{"compound": "PdPt3Te5Se3", "space_group": "R3", "method": "LDA", "energy of mixing ΔE_mix (reference states: PdPt₃Se₈ and PdPt₃Te₈, both in space group R-3) [meV per atom]": 7.090, "Hill-averaged Poisson ratio": 0.366, "polycrystalline longitudinal sound velocity [km/s]": 4.009, "transverse elastic wave velocity in the polycrystal [km/s]": 1.845, "Θ_D (elastic) [K]": 222.1}